H-passivated Ge(100)-(2×1), each dimer atom bonded to one H, reaction Ge-H* + Hf(NEtMe)4 → Ge-NEtMe* + HfH(NEtMe)3 (ligand's swap with surface hydrogen), 1.28 nm² simulation cell by r²SCAN+rVV10 (remark: not checked against measurements) → adsorption energy before reaction (negative if bound) -0.86 eV, reaction energy (from the separated reactants to the separated products) 0.78 eV, reaction energy (from the separated reactants to the adsorbed products, before desorption) -0.15 eV, desorption energy of the gaseous product 0.93 eV
α-cristobalite SiO2(101) with 4.9 F per nm², ligand transfer F* + ZrCl4 → Cl* + ZrFCl3, which hands Cl to a top Si atom (originally bonded to 3 O and 1 F), 1.63 nm² cell by ωB97M-V//r²SCAN+rVV10 (remark: not checked against measurements) → adsorption energy before reaction (negative if bound) -0.49 eV, reaction energy (from the separated reactants to the separated products) 0.28 eV, reaction energy (from the separated reactants to the adsorbed products, before desorption) -0.23 eV, desorption energy of the gaseous product 0.52 eV
hydrogen-covered silicon (111) surface, reaction SiH3CH3(g) + H* → SiH2CH3* + H2(g) (exchange with a surface group; the two bonds swap partners) at a surface Si atom, 1.15 nm² simulation cell by rev-vdW-DF2//r²SCAN+rVV10 (remark: not checked against measurements) → adsorption energy before reaction (negative if bound) -0.18 eV, reaction energy (from the separated reactants to the separated products) -0.26 eV, reaction energy (from the separated reactants to the adsorbed products, before desorption) -0.30 eV, desorption energy of the gaseous product 0.04 eV
fluorinated α-Al2O3(0001), with 10.2 F per nm², ligand transfer F* + Sn(acac)2 → acac* + SnF(acac), which hands acac to a top Al atom (originally bonded to 2 O and 2 F), 1.37 nm² cell by HSE06-D3(BJ)//r²SCAN+rVV10 (remark: not checked against measurements; the starting site has a lower form) → adsorption energy before reaction (negative if bound) -0.57 eV, reaction energy (from the separated reactants to the separated products) -1.47 eV, reaction energy (from the separated reactants to the adsorbed products, before desorption) -2.45 eV, desorption energy of the gaseous product 0.97 eV